DFT results

cubic GaV4Se8
functional: r²SCAN
density of electronic states g(E) within roughly 0.4 eV on either side of the Fermi level: 0.412 states/eV per atom
spin polarization near EF: 21.58 %
largest local spin magnetic moment μ_spin: 1.401 μ_B

V2SnPtSe8 [No. 156]
functional: LDA
density of electronic states g(E) within roughly 0.4 eV on either side of the Fermi level: 0.532 states/eV per atom
spin polarization near EF: 60.42 %
largest local spin magnetic moment μ_spin: 1.211 μ_B

Al3B3N5As [No. 156], with the lattice vectors of Al3B3N5P
functional: rev-vdW-DF2
remark: doubtful: the cells may differ in a second way, such as a distortion that only some of them made, so their differences needn't come from the stated change
density of electronic states g(E) within roughly 0.4 eV on either side of the Fermi level: 0.115 states/eV per atom

hercynite (Al2FeO4), uniaxial [110] strain of +1%
functional: PBE
remark: doubtful: the average over energy may be far from the value at the Fermi level itself, and can even change the other way
density of electronic states g(E) within roughly 0.4 eV on either side of the Fermi level: 0.394 states/eV per atom